First-principles data

Calculations on the gas-phase dissociation Mn(allyl)2 → Mn(allyl) + allyl with B2GP-PLYP-D3(BJ)//ωB97X-D3(BJ) (remark: not checked against measurements; a ground state's spin is unsure; spin-contaminated) yield an energy required to break the bond at T = 0 K of 2.19 eV.
Calculations on an O vacancy near the interface of the (001) face of monoclinic HfO$_2$ on amorphous SiO$_2$ (2.2 Å into the amorphous SiO2 from interface 1, total charge 0, reaction: among the atoms of Si-Si + HF, a step that breaks Hf-F, O-Si, Si-F, Si-O and Si-H and forms Si-H and Si-F) with r²SCAN (remark: one path at one site in one model; a more direct path may be much lower; not checked against measurements) yield a relative energy of the transition state (zero: separated neutral site and HF gas molecule) of -1.42 eV.
Calculations on a Fe-for-Cu substitution (FeCu) in khatyrkite (CuAl$_2$) with RPBE (remark: not checked against measurements) yield a trace of the relaxation volume tensor of -3.5 Å^3, a solute local moment of 0.0 μ_B, a defect-induced change in total magnetic moment of 0.0 μ_B, a formation energy sensitivity to equibiaxial tensile strain in the (001) plane, ∂E$_{form}$/∂ε of 1 meV/% and a dE_f/dε (uniaxial stress ∥ [100], tensile ε > 0) of 0 meV/%.
Calculations on interstitial Cl in bixbyite In2O3 in Ia-3 (in the lowest form on its migration path) with GGA-PBEsol (remark: not checked against measurements) yield a lowest principal value of the elastic dipole tensor for q = -1, E$_F$ = E$_{VBM}$ (positive = expansive) of 12.1 eV, a median eigenvalue of P$_{ij}$ for q = -1 and E$_F$ = E$_v$ (positive = lattice expansion) of 26.5 eV and a highest principal component of the elastic dipole tensor, P$_{max}$ (charge state -1, Fermi level at the valence band maximum, positive for expansion of the host) of 26.5 eV.
With r²SCAN, we obtain for rhombohedral (R3m) InGaZnO$_4$ in which 4% of the In is replaced by Sn ([Sn] = 4.9×10²⁰ cm⁻³) (Ga and Zn on separate crystal planes, periodically arranged neutral dopants, cell fixed to the undoped r2SCAN one, spin-orbit interaction omitted) (remark: not checked against measurements) a relative band velocity at E$_F$ (doped/undoped, with the dopant-array band-folding correction) of 0.99, a retained spectral weight (unfolded band, Fermi surface) of 98 %, a Sn character of the band at the Fermi surface of 1.8 % and a projected weight of the undoped band on the atom to be replaced, at the Fermi surface of 1.2 %.
Calculations on Sb on N's site in beta-Si3N4 in P63/m (on the N site with 3 Si neighbours at a mean 1.74 Å, net spin 0 μB at charge -2 and 1 μB at charge -3) with HSE (remark: it has rearranged away from the named sites; one charge is never the lowest (negative U); such values missed their lab check) yield a Franck–Condon shift d$_{FC}$ in charge state -2, from the geometry of charge state -3 of 1.10 eV, a S (q = -2, from the q = -3 geometry) of 40, a ħΩ (charge -2, -2/-3 configuration coordinate) of 23 meV, a Franck–Condon shift d$_{FC}$ in charge state -3, from the geometry of charge state -2 of 0.87 eV, a S (q = -3, from the q = -2 geometry) of 29 and a ħΩ (charge -3, -2/-3 configuration coordinate) of 24 meV.
With PBE0-D3(BJ), we obtain for gaseous ZnCl(OSiH3) a dipole moment μ of 0.23 D, a HOMO energy level of -8.56 eV, a computed HOMO-LUMO energy gap of 6.95 eV, a ZPVE of 79.6 kJ mol⁻¹, a S°_298 of 348 J/(mol K) and a strongest infrared absorption peak, harmonic wavenumber of 1047 1/cm.
Calculations on 1/3[$\bar{1}$$\bar{1}$23](11$\bar{2}$2) slip in hexagonal Ge in P6$_3$/mmc, #194 (d = 1.28 Å between the atomic planes on either side of the cut) with r²SCAN (remark: not checked against measurements) yield an unstable stacking-fault energy, relaxed only along the normal of 1958 mJ/m², a fractional slip displacement at the energy maximum, relaxed only along the plane normal of 0.75 and a peak restoring shear stress from the GSFE curve, normal-only relaxation of 20.53 GPa.
With rev-vdW-DF2, we obtain for Al in place of one Cu atom 2.1 Å below the Cu(111) surface a Δz of Al from the topmost clean-surface atoms (positive outward) of -2.04 Å, an off-site relaxation distance of aluminum of 0.01 Å, a r(Al–nearest Cu) of 2.55 Å, a Bader charge of the aluminum atom of 1.57 e and a maximum displacement of the host atoms of 0.04 Å.
Calculations on TiCpCl2 adsorbed on Al-terminated Al3Ti(110) with rev-vdW-DF2 (remark: this method missed its lab check) yield an E$_f$ (vs. Ti(s), CH$_4$(g), HCl(g), H$_2$(g)) of 0.77 eV.
Calculations on the band of the O-H stretch of OH bonded to Si (one mode per cell) at the reacting site after the step O-HfCl3* + NH3 → O-HfCl2(NH2)* + HCl (earlier: HfCl4 binds at O-H and loses Cl as HCl) on α-cristobalite SiO$_2$(101) surface with 4.9 single silanol groups per nm² (computational cell 1.6 nm² in area) with rev-vdW-DF2 (remark: such values missed their lab check in r2SCAN+rVV10; the product may have lower forms) yield a harmonic vibrational frequency of 3680 1/cm.
Calculations on a H–N defect pair ($\mathrm{H_{i}}$–$\mathrm{N_{O}}$) in corundum (Al$_2$O$_3$) (charge +1, C1 symmetry, local vibrational mode: the highest of 2, mainly a stretch of N-H) with r²SCAN yield an anharmonic fundamental frequency in the independent-mode approximation of 3139 1/cm, a first overtone ν$_{02}$ (anharmonic) of 6112 1/cm, an anharmonic fundamental frequency with H replaced by D of 2319 1/cm, a hydrogen-to-deuterium ratio of anharmonic vibrational wavenumbers of 1.354 and a percentage change in wavenumber from harmonic to anharmonic of -4.9 %.